Calculated properties

At the DFT-r2SCAN level, migration of the Pt interstitial in trigonal divanadium nitride (P-31m, #162) shows a Bader charge of Pt (in the lowest state) of -1.75 e, a magnetic moment of Pt (in the lowest state) of 0 μB, a relaxation volume (in the lowest state) of 20.9 Å³ and a shortest Pt-V distance (in the lowest state) of 2.26 Å.

According to PBEsol on r2SCAN geometries, an interstitial Sb atom in sp²-bonded a-BN (q = +1, midgap Fermi level, mean over the most stable site in each supercell) (remark: not checked against measurements; the glass is a bond-switching model; the guest binds to a flaw of the glass in some cells; the glass settled further in some cells) has a solution energy (against bulk Sb) of 1.47 eV and a solution energy (against a free Sb atom) of -1.63 eV.

According to DFT-r2SCAN, S at a vacancy trap site in hexagonal ruthenium metal (P6₃/mmc, #194) (equilibrium vacancies, 1 bar S₂, compound formation excluded) (remark: not checked against measurements) has a log10 of the solubility in S atoms per host atom (100 °C) of -20.9, a log10 of the solubility in S atoms per host atom (400 °C) of -13.1 and a log10 of the solubility in S atoms per host atom (800 °C) of -9.4.

At the LAK on r2SCAN geometries level, an In atom (bonded to 5 O; 3.31 Å from the defect) at an O vacancy (charge 0; the missing O was bonded to 3 Ga; nearest metals Ga at 1.6 Å, Ga at 2.0 Å, Ga at 2.1 Å, In at 3.3 Å and Ga at 3.4 Å) in amorphous indium gallium oxide with an atomic In:Ga ratio of 1:2 (remark: such values missed their lab check, which had only other elements; a learned potential made the glass; includes a lasting rearrangement of the glass) shows a quadrupole coupling C_Q of ¹¹⁵In of 328 MHz.

According to DFT-PBEsol, a single Ag adatom at an A step (with a square microfacet) of Al(111) has an energy at the step's foot relative to the terrace of -0.750 eV.

At the DFT-HSE06 level, Sr_Zr-V_O in monoclinic zirconium dioxide (P2₁/c, #14) (charge +1, spin 1/2, on the O site with 3 Zr at a mean 2.09 Å, about C1 symmetry, nucleus: Zr with 7 O at 2.03 to 2.26 Å, 2.17 Å from the atom with the most spin) (remark: this charge is never the stable one; the isotropic part is numerically unsure by about 3 MHz; the isotropic part lacks core polarization) shows an isotropic ⁹¹Zr hyperfine coupling a of -1.08 MHz.

At the harmonic transition-state theory on rev-vdW-DF2 level, the reaction Rh(C2H4)2(acac)* → Rh(C2H4)(acac)* + C2H4* on Rh(111) precovered with 1.3 acac per nm² (1.57 nm² cell, acac: acetylacetonate) (remark: this method missed its lab check on clean surfaces' barriers; DFT didn't follow the whole path; may be too fast, as any rise to the separated fragments isn't counted) shows a log10 of the forward rate constant in s⁻¹ (200 °C) of 7.9, a log10 of the forward rate constant in s⁻¹ (300 °C) of 8.9, a log10 of the forward rate constant in s⁻¹ (400 °C) of 9.5 and a log10 of the reaction probability per collision from the gas (300 °C, if the layer doesn't block it) of 0.0.

According to rev-vdW-DF2, the reaction AlCl* → Al* + Cl* on Al/Ru-terminated RuAl(110) has a Al-Cl distance in the transition state (breaking bond) of 2.44 Å, a magnitude of the transition state's imaginary frequency (rigid slab) of 88 cm-1, a net Bader charge on the adsorbate in the transition state of 0.48 e and a zero-point correction to the forward barrier of -0.02 eV.

At the DFT-r2SCAN level, cubic BN (F-43m) with C on 3.12% of the N sites (2.7×10²¹ cm⁻³) (periodic array of neutral dopants, at the undoped r2SCAN lattice, site symmetry -43m, no spin-orbit coupling) (remark: the same calculation in HSE06 missed its lab check; another form is close in energy, and other methods may prefer it) shows an optical effective mass of the holes of 0.782 m_e and a unscreened plasma energy of 2.17 eV.

At the HSE06 on r2SCAN geometries level, an In atom (bonded to 5 O at 2.10 to 2.30 Å) in amorphous indium zinc oxide with an atomic In:Zn ratio of 1:1 (no defects, quench #7) (remark: such values missed their lab check, which had only other elements; a learned potential made the glass; the sign means little, as η is near 1) shows a quadrupole coupling C_Q of ¹¹⁵In of 188 MHz.

According to RPBE, P substituting for Cu at the Σ5 (310)[001] symmetric tilt grain boundary in fcc Cu (one P atom per 0.20 nm² of boundary, pulled along its normal at 0 K with the lateral lattice held, 40-site bicrystal 3.6 Å across at its narrowest with boundaries 12 Å apart) (remark: not checked against measurements; usually a few % past an instability) has an ideal tensile strength (the highest normal stress) of 9.2 GPa.

According to HSE06 at r2SCAN's lattice, Ca_Ga-S_N in hexagonal gallium(III) nitride (charge 0, C3v symmetry, local vibrational mode: the highest of 2, 2-fold degenerate, in a phonon gap) (remark: its lab check passed, but had no case like this) has a harmonic wavenumber of 413 cm-1.

At the DFT-HSE06 level, interstitial H in amorphous In-Sn-Zn oxide (In:Sn:Zn = 1:1:1) (150-atom sample no. 1, Fermi level at the conduction band minimum, against ½H2) (remark: a learned potential made the glass; not checked against measurements) shows a formation energy at the most stable site (charge +1) of -1.67 eV and a formation energy at the most stable site (charge -1, counting only the hydride at -1) of 1.12 eV.

According to DLPNO-CCSD(T)/CBS//B3LYP-D4 plus ωB97M-V/SMD solvation, the aqueous cleavage of the Ge-Si bond of GeH2(SiH3)-SiH3 (a cluster model of SiGe) by F⁻ (1 further explicit water, etchant at 1 mol/L, direct path with no adduct) (remark: this method missed its lab check; with so few waters the barrier may be far off; ωB97M-V's barriers for Ge and SiGe are far above those from measured etch rates) has a Gibbs energy barrier at 25 °C (largest rise from the reactants or any minimum reached first) of 153.7 kJ/mol and a log10 of the Eyring rate per bond in s⁻¹ (25 °C, 1 mol/L of etchant) of -14.1.

At the DFT-r2SCAN level, C_O-Zn_Al in corundum (aluminum oxide) (charge +2, C1 symmetry, atom: the defect's C, with 2 O, 1 Zn and 1 Al as neighbours) shows a single-atom (Einstein) wavenumber (stiffest axis, with all other atoms held) of 873 cm-1, a single-atom (Einstein) wavenumber (middle axis, with all other atoms held) of 753 cm-1 and a single-atom (Einstein) wavenumber (softest axis, with all other atoms held) of 563 cm-1.

According to HSE06 ΔSCF on r2SCAN geometries, Sr_La-Zr_La in hexagonal lanthana (P-3m1, #164) (charge 0, atom: Zr with 5 O at 2.04 to 2.20 Å, part of the defect) (remark: such values missed their lab check, which had only other elements) has a core-level Zr 3d binding-energy shift (relative to Zr on La's site at charge +1) of -0.24 eV.